Computed values

Crystal, Space group, System, Theory, Remark, Highest phonon wavenumber at q = 0 (without LO–TO splitting) [cm^-1], expt.
In3Al2As2Bi3, Imm2, -, DFT-r2SCAN, without LO-TO splitting, 314, -
KCu2VO4, I-42m, -, AM05, without LO-TO splitting, 714, -
rock salt scandium monosulfide, -, uniaxial strain ∥ [001]: -2.25%, DFT-PBEsol, without LO-TO splitting, 375, -
Mg2SeTe, I-42d, -, DFT-PBEsol, without LO-TO splitting, 300, -
Ti4WGa3, P4/mmm, -, DFT-PBEsol, without LO-TO splitting, 285, -
Ba2MnZn2As2O2, I4/mmm, -0.5% biaxial strain in the (001) plane, PET-OMat-S (machine-learned potential), without LO-TO splitting, 422, -
MgPbSSe, P-6m2, -, rVV10, without LO-TO splitting, 334, -
Cs2OsO2Cl4, C2/m, -, DFT-PBEsol, without LO-TO splitting, 925, -
Ga3BP4, R3m, -, DFT-r2SCAN, without LO-TO splitting, 724, -
C2CdN2S2, P21/c, -, MACE-MPA-0+D3(BJ) (machine-learned potential), without LO-TO splitting, 2144, -
InAlBSb3, P3m1, -, MACE-MPA-0 (machine-learned potential), without LO-TO splitting, 460, -
SrCa2SSe2, Immm, (001)-plane biaxial strain: -3.6%, vdW-DF3-opt1, without LO-TO splitting, 279, -
YPdP, F-43m, -, DFT (LDA), without LO-TO splitting, 238, -
Ta2Li, P2_1/m, at a pressure of 15 GPa, CHGNet 0.3.0 (machine-learned potential), doubtful: it relaxed to a cell whose proportions differ from the given one's by over 8%; without LO-TO splitting, 428, -
Lu2N, R-3m, -, DFT-HSE06, without LO-TO splitting, 410, -
NiSn, P6_3/mmc, -, SOGGA, without LO-TO splitting, 268, -
rubidium hydrogen sulfide, Cmcm, (001)-plane biaxial strain: -1%, r²SCAN+D3(BJ), without LO-TO splitting, 2633, -
NbCu5, F-43m, at a pressure of 6 GPa, PET-OMat-S (machine-learned potential), without LO-TO splitting, 406, -
SnSi3, Pmmn, -, DFT-PBEsol, without LO-TO splitting, 491, -
Fe7Al2, P-3m1, (0001)-plane biaxial strain: +2.4%, DFT-r2SCAN, without LO-TO splitting, 341, -
germanium monotelluride, P3m1, -, DFT (LDA), without LO-TO splitting, 202, "GeTe (rhombohedral, R3m): highest zone-centre phonon 123 cm⁻¹ (A1 mode, Raman)"
Fe2Co, I4/mmm, at a pressure of 4 GPa, DFT-PBEsol, without LO-TO splitting, 330, -
Ca2ZnSSe2, Cmc21, -, DFT-PBEsol, without LO-TO splitting, 332, -
NaCuHgSiSSe3, P1, -, SevenNet-0 (machine-learned potential), without LO-TO splitting, 497, -
ReNi5, Cmmm, -, DFT-HSE06, without LO-TO splitting, 282, -
AsNO, Cc, -, PET-MAD-S 1.6 (machine-learned potential), without LO-TO splitting, 994, -
ZnYSn2, I4/mmm, -, DFT-r2SCAN, without LO-TO splitting, 178, -
Ga5N3P2, R3m, -, DFT-r2SCAN, without LO-TO splitting, 655, -
LaY2Cu, P4mm, -, DFT-r2SCAN, without LO-TO splitting, 132, -
Tl2TiBr6, C2/m, -, DFT-HSE06, without LO-TO splitting, 253, -
MgLa4Ga, P4/mmm, -, DFT-PBEsol, without LO-TO splitting, 206, -
Al2GeS, I-42d, -, DFT-r2SCAN, without LO-TO splitting, 400, -